| Compound | Space group | Theory | Energy above the mixture of competing phases (RPA) [meV per atom] |
|---|---|---|---|
| Mo5Ge3C | P6_3/mcm, hexagonal | the RPA on the rivals' mixture (on r2SCAN's orbitals) | 59 |